Computed values

## Sn2Al4FeSc2 (space group No. 139)
LDA results
density of states within about 0.2 eV of the Fermi level: 0.337 states/eV per atom

## FeCoPdNi (space group P2/m), -0.5% biaxial strain in the (001) plane
AM05 results
density of states within about 0.2 eV of the Fermi level: 0.933 states/eV per atom
mean Fermi velocity: 3.183 10⁵ m/s
spin polarisation near the Fermi level: -68.41 %
largest spin moment on one atom: 2.800 μB

## Sc5Ag4Tl (space group P4/mmm)
r²SCAN results
remark: doubtful: the average over energy may be far from the value at the Fermi level itself, and can even change the other way
density of states within about 0.2 eV of the Fermi level: 0.752 states/eV per atom

## L12 Ir3Ti, 6 GPa
r²SCAN results
density of states within about 0.2 eV of the Fermi level: 0.637 states/eV per atom
mean Fermi velocity: 5.009 10⁵ m/s

## VNbI6 (space group No. 162), uniaxial [11-20] strain of -0.75%
rev-vdW-DF2 results
density of states within about 0.2 eV of the Fermi level: 0.644 states/eV per atom
spin polarisation near the Fermi level: 70.97 %
largest spin moment on one atom: 2.111 μB

## PtRu2W (space group No. 38)
r²SCAN results
density of states within about 0.2 eV of the Fermi level: 0.709 states/eV per atom

## NbV8 (space group No. 139)
GGA-PBEsol results
density of states within about 0.2 eV of the Fermi level: 1.592 states/eV per atom

## PtCoAs (space group No. 129), fixed CoNiAs cell
r²SCAN results
density of states within about 0.2 eV of the Fermi level: 0.243 states/eV per atom

## MnTe (space group P42/mnm), on the lattice of ZnTe
GGA-PBEsol results
density of states within about 0.2 eV of the Fermi level: 0.607 states/eV per atom
spin polarisation near the Fermi level: -15.37 %
largest spin moment on one atom: 3.583 μB
lab value: unstrained MnTe (NiAs type, P63/mmc): ordered moment = 5 μB (for Mn)

## PtPdV6 (space group No. 200), fixed Ta6PdPt cell
r²SCAN results
density of states within about 0.2 eV of the Fermi level: 1.668 states/eV per atom

## AlRhRu (space group No. 63)
GGA-PBEsol results
density of states within about 0.2 eV of the Fermi level: 1.072 states/eV per atom

## CuRuP (space group No. 216), fixed RuPtP cell
HSE06 results
density of states within about 0.2 eV of the Fermi level: 0.415 states/eV per atom
mean Fermi velocity: 7.490 10⁵ m/s

## In4GeTe3 (space group No. 139)
r²SCAN results
density of states within about 0.2 eV of the Fermi level: 0.298 states/eV per atom

## Sc2PAs (space group R-3m)
HSE06 results
density of states within about 0.2 eV of the Fermi level: 0.084 states/eV per atom

## Al2WTi3 (space group No. 123)
HSE12s results
density of states within about 0.2 eV of the Fermi level: 0.342 states/eV per atom

## Rh8Ru (space group No. 139), biaxial ε_∥ = +2%, (001) plane
GGA-PBEsol results
density of states within about 0.2 eV of the Fermi level: 1.143 states/eV per atom
energy relative to the unstrained cell: 15.85 meV/atom
mean in-plane stress, positive in tension: 9.237 GPa

## Ni4WTi5 (space group No. 123)
r²SCAN results
density of states within about 0.2 eV of the Fermi level: 1.153 states/eV per atom

## Cu2Ca3O5 (space group No. 71)
GGA-PBEsol results
density of states within about 0.2 eV of the Fermi level: 0.230 states/eV per atom

## Pd5Pt2Co3 (space group No. 123)
LDA results
density of states within about 0.2 eV of the Fermi level: 1.094 states/eV per atom
spin polarisation near the Fermi level: -51.11 %
largest spin moment on one atom: 1.926 μB

## HfSe (space group No. 194)
LDA results
density of states within about 0.2 eV of the Fermi level: 0.305 states/eV per atom

## RuZrTi2N4 (space group No. 187), fixed Ti2MoRuN4 cell
LAK results
density of states within about 0.2 eV of the Fermi level: 0.610 states/eV per atom

## cadmium(II) selenide (CdSe) (space group No. 225), uniaxial [001] strain of -1.5%
r²SCAN results
density of states within about 0.2 eV of the Fermi level: 0.168 states/eV per atom
mean Fermi velocity: 3.129 10⁵ m/s
energy relative to the unstrained cell: 1.810 meV/atom
uniaxial stress, positive in tension: -1.566 GPa

## Sn2VSe6 (space group No. 162)
BEEF-vdW results
remark: not the ground state; doubtful
density of states within about 0.2 eV of the Fermi level: 0.529 states/eV per atom

## FeMn2As (space group No. 216), uniaxial [111] strain of +0.5%
r²SCAN results
remark: doubtful
density of states within about 0.2 eV of the Fermi level: 0.429 states/eV per atom
mean Fermi velocity: 2.758 10⁵ m/s
spin polarisation near the Fermi level: 97.37 %
largest spin moment on one atom: 3.016 μB